Calculated properties

With r2SCAN, we obtain for a neutral Ta vacancy in YTaGe (I4/mmm) (30-atom cell) an average displacement of first-nearest-neighbor atoms away from the defect site of -0.012 Å and a maximum host-atom displacement of 0.147 Å.
With HSE06, we obtain for Pb2GeTe2Se (C2/c) a computed electronic band gap of 0.74 eV.